Formula; Space group; System; Functional; Average volume per atom [Å^3/atom]
Y₂GeSiO₇; #8; +1% [001] uniaxial strain; GGA-PBEsol; 13.5